DFT results

ZrNbZn6 (Cmmm), Cmmm order
functional: MACE-MPA-0 (machine-learned potential)
G_VRH: 76.19 GPa
polycrystalline Young's modulus (Hill): 194.0 GPa
frequency of the highest optical mode at Γ in the computed cell: 217.4 cm-1
energy per atom referenced to the P4/mmm atomic arrangement: 0.421 meV/atom
Poisson's ratio (Hill): 0.273
longitudinal acoustic velocity (polycrystalline average): 5.722 km/s

pyrite-type cobalt phosphosulfide
functional: HSE06
computed minimum direct energy gap: 2.435 eV

Mg2SnHg2S5 (R3m), at 4 GPa
functional: HSE06
computed Eg: 0.00 eV

RbCoBiCl6 (P312), spins alternating (10-11) planes
functional: HSE06
maximum atom-resolved spin moment: 2.698 μB

potassium trichloride (R-3m)
functional: HSE06
computed Eg: 3.88 eV

SnB2VO6 (R-3)
functional: r2SCAN
volume: 10.8 Å³ per atom

TaPd7 (C2/m)
functional: EAM (force field)
lowest zone-center optical phonon frequency (negative if imaginary): 60.66 cm-1

BaCO3 (Pmmn)
functional: HSE06
remark: doubtful
electron effective mass: 1.54 m₀